Computed values

An H atom (neighbours Zn at 1.87 Å (which has 3 O), In at 1.92 Å (5 O), Zn at 1.93 Å (4 O); nearest O at 2.52 and 2.63 Å) at interstitial H (charge -1; as H on metal; nearest metals Zn at 1.9 Å, In at 1.9 Å, Zn at 1.9 Å, Zn at 3.2 Å and Zn at 3.2 Å) in amorphous In-Zn oxide (In:Zn = 1:2) was studied in DFT-r2SCAN (remark: such values missed their lab check, which had only other elements; a learned potential made the glass; usually not the lowest form at this charge; includes a lasting rearrangement of the glass; the sign means little, as η is near 1), where its quadrupole coupling C_Q of ²H equals 0.031 MHz and its field-gradient asymmetry η equals 0.92.

Within (RPA+rSE)@PBEsol//r2SCAN+rVV10, the reaction O(surface) + H2S(g) → S(surface) + H2O(g) on initially bare α-MoO3(010), after replacing 1.5 O per nm² by S (1.29 nm² supercell) (remark: not checked against measurements; rSE may overbind here; the slab may be too thin) is found to have a mean reaction energy (from zero up to this coverage) of -0.01 eV.